Calculated properties

r²SCAN predicts that rhombohedral RhLaAs2 [R-3m, rhombohedral] has a resistivity times mean free path along worst axis of 378 ×10⁻¹⁶ Ω m².
r²SCAN predicts that Zr3CTe [Cmcm] has a resistivity times mean free path along worst axis of 52.8 ×10⁻¹⁶ Ω m².
r²SCAN gives tetragonal Hg5Pd2 [P4/mbm, tetragonal] a resistivity times mean free path along worst axis of 14.5 ×10⁻¹⁶ Ω m².
r²SCAN predicts that tetragonal SnMoV4 [P4/mmm, tetragonal] has a resistivity times mean free path along worst axis of 52.0 ×10⁻¹⁶ Ω m².